[r2SCANh] tetragonal ScAl7P8 (P-4m2): optical dielectric constant = 7.22, min ω_opt(Γ) = 48 cm^-1, wavenumber of the highest vibrational mode at the Brillouin zone center with TO–LO splitting = 499 cm^-1
[r2SCAN meta-GGA] orthorhombic La2ZnO4(101) slab (Pnma): surface energy γ = 0.7 J/m^2